orthorhombic copper(II) metasilicate [Pmma]; rVV10 (remark: not the ground state); formation energy from the elements: -1.95 eV atom⁻¹
tetragonal Nb2IrCu [P4/mmm]; MS2; density of electronic states g(E) within roughly 0.2 eV on either side of the Fermi level: 0.946 states/eV per atom
monoclinic Pb2Zn2STe2Se [Pm]; BEEF-vdW (remark: doubtful); direction-averaged hole mass m_h (harmonic mean): 0.961 m0
orthorhombic BaCaMg2Au4Sn2 [C222]; PBEsol+D3(BJ); theoretical E_gap: 0.00 eV